{"formula": "Mg3CdS4", "sg": "Cmmm", "xc": "DFT-PBEsol", "remark": "without LO-TO splitting", "top optical phonon [cm-1]": 330}